Computed values

Within r2SCAN+rVV10, interstitial H near the interface of amorphous HfO2 on monolayer WS2 (0.4 Å into the monolayer WS2 from interface 2, bonded to 1 O at charge +1, bonded to 1 Hf at charge -1) (remark: one site in one model; one charge is only metastable; the same calculation in HSE06 missed its lab check) is found to have a (+1/0) charge transition level above the VBM of monolayer WS2 of 3.74 eV and a (+1/-1) charge transition level above the VBM of monolayer WS2 of 2.18 eV.